RPBE//rev-vdW-DF2 predicts that decomposition of adsorbed SiFCH3 to adsorbed CH3 and adsorbed SiF on the Ru(0001) surface has a reaction barrier measured from the adsorbed reactant of 0.44 eV.
r2SCAN+rVV10//rev-vdW-DF2 predicts that the bond scission of adsorbed CH3C(CH)CH2 that gives CH3C(CH)CH* and H* on molybdenum (110) (remark: the same calculation in rev-vdW-DF2 missed its lab check) has a reaction barrier measured from the adsorbed reactant of 0.42 eV.
optB88-vdW//rev-vdW-DF2 gives decomposition of adsorbed HCOOH to adsorbed HCO and adsorbed OH on the Rh(211) surface (remark: the same calculation in rev-vdW-DF2 missed its lab check) a reaction barrier measured from the adsorbed reactant of 0.64 eV and a transition-state energy relative to the gas-phase reactant of -0.39 eV.